Mo (Im-3m, #229), fluorine atoms randomly occupying molybdenum lattice sites, 12.0 for every 100 atomic sites of the perfect crystal by r2SCAN on PBEsol geometries (remark: the lattice partly rebuilt itself on relaxing) → rough share of the projected density of states at the Fermi level (on Mo) 98 %, rough share of the projected density of states at the Fermi level (on F) 2 %
amorphous Ru45Mo30N25, melt-quenched by r2SCAN on PBEsol geometries (remark: a learned potential made the glass) → rough share of the projected density of states at the Fermi level (on Ru) 63 %, rough share of the projected density of states at the Fermi level (on Mo) 33 %, rough share of the projected density of states at the Fermi level (on N) 4 %